gas-phase dissociative electron attachment e⁻ + SiCl2(NHtBu) → SiCl2⁻ + NHtBu by ωB97M-V//ωB97X-D3(BJ) (remark: not checked against measurements) => thermochemical reaction threshold ΔE(0 K) 1.34 eV